Simulation summary

formula & case & theory & remark & energy of reaction for ligand uptake [eV] \\
\hline
CoCl$_{2}$(10$\bar{1}$4) plus one CoCl$_{2}$ unit & reaction Co* + Cl* + Hacac(g) → Co(acac)* + HCl(g) at the added Co atom (originally bonded to 4 Cl), simulation cell with a 1.49 nm² cross-section parallel to the surface & rev-vdW-DF2//r2SCAN+rVV10 & not checked against measurements & -0.54 \\
bare bixbyite Y2O3(111) & reaction Y* + Htfac(g) → Y(tfac)* + H* (on O) (tfac = trifluoroacetylacetonate) at a top Y atom (originally bonded to 5 O), 1.94 nm² cell & RPBE//r2SCAN+rVV10 & not checked against measurements; a state may be metastable & -1.52 \\
amorphous HfO$_{2}$ (6.7 F nm⁻²) & reaction HfCl2* + F* + HCl(g) → HfCl3* + HF(g) at a top Hf atom (originally bonded to 5 F and 1 O), simulation cell with a 1.19 nm² cross-section parallel to the surface & rev-vdW-DF2//r2SCAN+rVV10 & not checked against measurements; a state may be metastable; one patch of a glass that a learned potential made; the surface is metastable, as it has a lower form & 0.26 \\
HfF$_{4}$ in the amorphous phase & reaction Hf(C2H5)2* + F* + Zn(C2H5)2(g) → Hf(C2H5)3* + ZnF(C2H5)(g) at a top Hf atom (originally bonded to 6 F), simulation cell with a 1.39 nm² cross-section parallel to the surface & RPBE//r2SCAN+rVV10 & not checked against measurements; one site of one small amorphous model & 2.24 \\
LaF$_{3}$ (0001) surface & reaction La(acac)* + F* + Hacac(g) → La(acac)2* + HF(g) at a top La atom (originally bonded to 9 F), simulation cell with a 1.33 nm² cross-section parallel to the surface & RPBE//r2SCAN+rVV10 & not checked against measurements; a state may be metastable & 1.10 \\
clean rutile SnO$_{2}$(110) surface & reaction Sn* + HCOOH(g) → Sn(HCOO)* + H* (on O) at a top Sn atom (originally bonded to 5 O), simulation cell with a 1.29 nm² cross-section parallel to the surface & r2SCAN+rVV10 & not checked against measurements; sensitive to the slab's thickness & -3.09 \\
($\bar{1}$11) face of β-ZrF$_{4}$ & reaction Zr(CH3)* + F* + Al(CH3)3(g) → Zr(CH3)2* + AlF(CH3)2(g) at a top Zr atom (originally bonded to 6 F), simulation cell with a 1.80 nm² cross-section parallel to the surface & rev-vdW-DF2//r2SCAN+rVV10 & not checked against measurements & 0.73 \\
α-AlF$_{3}$(01$\bar{1}$2) (CN = 5 site) & reaction Al(Me2amd)* + F* + H(Me2amd)(g) → Al(Me2amd)2* + HF(g) (Me2amd = N,N'-dimethylacetamidinate) at a top Al atom (originally bonded to 5 F), simulation cell with a 1.92 nm² cross-section parallel to the surface & ωB97M-V//r2SCAN+rVV10 & not checked against measurements; a state may be metastable & 1.87 \\
YF$_{3}$ (010) surface & reaction Y(NMe2)* + F* + Ga(NMe2)3(g) → Y(NMe2)2* + GaF(NMe2)2(g) at a top Y atom (originally bonded to 8 F), simulation cell with a 1.66 nm² cross-section parallel to the surface & ωB97M-V//r2SCAN+rVV10 & not checked against measurements; a state may be metastable & 0.80 \\
Ir(111) (one adatom) & reaction IrCl2(CO)* + CO(g) → IrCl2(CO)2* at the added Ir atom (originally bonded to 3 Ir), simulation cell with a 1.59 nm² cross-section parallel to the surface & RPBE//r2SCAN+rVV10 & not checked against measurements; a state may be metastable & -1.06 \\
NiCl$_{2}$ (10$\bar{1}$4) surface & reaction Ni* + Cl* + H2O(g) → Ni(OH)* + HCl(g) at a top Ni atom (originally bonded to 5 Cl), simulation cell with a 1.44 nm² cross-section parallel to the surface & ωB97M-V//r2SCAN+rVV10 & not checked against measurements & 0.26 \\
amorphous Al2O3 with 7.2 F per nm² & reaction Al(CH3)2* + F* + Al(CH3)3(g) → Al(CH3)3* + AlF(CH3)2(g) at a top Al atom (originally bonded to 2 O and 2 F), 1.11 nm² cell & RPBE//r2SCAN+rVV10 & not checked against measurements; a state may be metastable; one patch of a glass that a learned potential made; the surface is metastable, as it has a lower form & 1.29 \\
clean (010) facet of β-Ga$_{2}$O$_{3}$ & reaction Ga* + CH3COOH(g) → Ga(CH3COO)* + H* (on O) at a top Ga atom (originally bonded to 3 O), simulation cell with a 1.37 nm² cross-section parallel to the surface & r2SCAN+rVV10 & not checked against measurements; the surface is metastable, as it has a lower form & -3.59 \\
fluorinated monoclinic ZrO$_{2}$($\bar{1}$11) surface at a F coverage of 18.0 nm⁻² & reaction Zr(CH3)2* + F* + CH4(g) → Zr(CH3)3* + HF(g) at a top Zr atom (originally bonded to already come out onto the surface, 6.4 Å from its site, and has 6 F), on a reconstructed surface, cell area 1.33 nm² & RPBE//r2SCAN+rVV10 & not checked against measurements; includes a rearrangement of the surface; the surface has many rebuilt forms, and lower ones may exist; the surface is metastable, as it has a lower form & 1.68 \\
surface-fluorinated bixbyite In$_{2}$O$_{3}$(111) (F coverage: 3.4 atoms/nm²) & reaction In* + F* + Si(CH3)3(OCH3)(g) → In(OCH3)* + SiF(CH3)3(g) at a top In atom (originally bonded to 3 O and 3 F), simulation cell with a 1.78 nm² cross-section parallel to the surface & rev-vdW-DF2//r2SCAN+rVV10 & not checked against measurements & -0.53 \\
GaF3(01-12) at its fivefold site & reaction Ga* + F* + C2H6(g) → Ga(C2H5)* + HF(g) at a top Ga atom (originally bonded to 5 F), 2.01 nm² cell & ωB97M-V//r2SCAN+rVV10 & not checked against measurements; a state may be metastable & 1.37 \\
β-ZrF4(100) with one added ZrF4 unit & reaction Zr(CH3)* + F* + Al(CH3)3(g) → Zr(CH3)2* + AlF(CH3)2(g) at the added Zr atom (originally bonded to 6 F), 1.54 nm² cell & rev-vdW-DF2//r2SCAN+rVV10 & not checked against measurements & 0.40 \\
amorphous AlOF & reaction Al* + F* + CH3OH(g) → Al(OCH3)* + HF(g) at a top Al atom (originally bonded to 4 F and 2 O), in a rebuilt form of the surface, 1.39 nm² cell & HSE06-D3(BJ)//r2SCAN+rVV10 & not checked against measurements; one site of one small amorphous model & 0.02 \\
MgCl$_{2}$ (10$\bar{1}$4) surface & reaction Mg* + Cl* + CH4(g) → Mg(CH3)* + HCl(g) at a top Mg atom (originally bonded to 5 Cl), simulation cell with a 1.56 nm² cross-section parallel to the surface & RPBE//r2SCAN+rVV10 & not checked against measurements & 2.70 \\
HfOF$_{2}$ in the amorphous phase & reaction Hf* + F* + HCl(g) → HfCl* + HF(g) at a top Hf atom (originally bonded to 6 F), simulation cell with a 1.39 nm² cross-section parallel to the surface & ωB97M-V//r2SCAN+rVV10 & not checked against measurements; one site of one small amorphous model & 0.25 \\
InF3(01-12) & reaction In(Me2amd)* + F* + H(Me2amd)(g) → In(Me2amd)2* + HF(g) (Me2amd = N,N'-dimethylacetamidinate) at a top In atom (originally bonded to 6 F), 1.17 nm² cell & rev-vdW-DF2//r2SCAN+rVV10 & not checked against measurements; a state may be metastable & 0.86 \\
fluorinated wurtzite ZnO(10-10), with 11.9 F per nm² & reaction ZnH* + F* + H2(g) → ZnH2* + HF(g) at a top Zn atom (originally bonded to 4 F and 1 O), 1.34 nm² cell & RPBE//r2SCAN+rVV10 & not checked against measurements; a state may be metastable; the surface is metastable, as it has a lower form & 0.42 \\
ZnF$_{2}$ (110) surface & reaction Zn* + F* + SiBr4(g) → ZnBr* + SiFBr3(g) at a top Zn atom (originally bonded to 5 F), simulation cell with a 1.65 nm² cross-section parallel to the surface & r2SCAN+rVV10 & not checked against measurements & -0.97 \\
ScF3(100) at its fivefold site & reaction Sc* + TMEDA(g) → Sc(TMEDA)* (TMEDA = tetramethylethylenediamine) at a top Sc atom (originally bonded to 5 F), 1.62 nm² cell & HSE06-D3(BJ)//r2SCAN+rVV10 & not checked against measurements & -2.06 \\